DFT results

| crystal | symmetry | case | theory | remark | result |
|---|---|---|---|---|---|
| Na₂Pb₂S₃ | C2/m, monoclinic | - | SCAN+rVV10 | doubtful: it includes the strain energy of another functional's geometry | heat of formation -0.9 eV atom⁻¹ |
| ordered Hf₀.₅Ti₀.₅Te₂ | P3̄m1, trigonal | neutral vacant Hf site, 36-atom supercell, referenced to the pure elements | rev-vdW-DF2 | - | E_form 4.3 eV |
| FeRh₄ | I4/mmm, tetragonal | neutral vacant Rh site (next to 12 Rh), Rh-rich environment, 25 atoms per supercell | PBEsol | not the ground state | E_form 2.0 eV |
| Nb₂Pt₉Al | P4/mmm, tetragonal | neutral vacant Pt site (site 1 of 4), 24 atoms per supercell | r2SCAN+SOC | - | D(E) averaged from about 0.4 eV below to about 0.4 eV above E_F 0.612 states/eV per atom |
| ScPtGaAl | - | (110)-oriented film, ≈12-Å-thick layer with the outermost Sc substituted by Zr, indices in the ordered crystal's lattice basis | PBEsol | - | work function Φ 3.6 eV |
| (101̄1) Ba₄Au₃ surface | R3̄m, rhombohedral | slab thickness = 9.4 Å | SCAN+rVV10 | - | D(E) averaged from about 0.2 eV below to about 0.2 eV above E_F 0.938 states/eV per atom |
| MnRuNiGa | F-43m | (110) surface, 4.1 Å film | PBEsol+SOC | doubtful: it includes the strain energy of another functional's geometry | E_surf 2.1 J m-2 |
| Mg₁₅Sb | P6̄m2, hexagonal | neutral vacant Mg site (site 2 of 5), Sb-rich environment, 48 atoms per supercell | PET-OMat-S (machine-learned potential) | - | E_form 0.8 eV |